DFT results

formula & symmetry & functional & result \\
\hline
WNiP$_2$ & P6$_3$/mmc & r2SCAN+rVV10 & net moment 0.00 μB/atom \\
ScAlF$_6$ & Fm$\bar{3}$m & hybrid DFT (HSE06) & calculated band gap 9.22 eV \\
U$_4$O$_9$ & Pm$\bar{3}$m & r2SCAN+U & largest atomic moment 1.73 μB; magnetisation 0.44 T; lead of parallel spins over the best other order 4 meV per magnetic atom \\
RbLu$_2$TaO$_6$ & P2$_1$ & r2SCAN+rVV10 & net moment 0.00 μB/atom \\
Li$_9$Mn$_4$Ti$_3$O$_{16}$ & R3 & DFT (r2SCAN) & largest atomic moment 3.80 μB; magnetisation 0.70 T; lead of parallel spins over the best other order 56 meV per magnetic atom \\
ScFe4P2 & P42/mnm & DFT (r2SCAN) & net moment 1.43 μB/atom \\
Co$_5$Zn & P$\bar{3}$m1 & DFT (r2SCAN) & volume 11.3 Å³/atom \\
Y$_2$Ru$_2$BeB$_3$ & Pc & DFT (r2SCAN) & net moment 0.00 μB/atom \\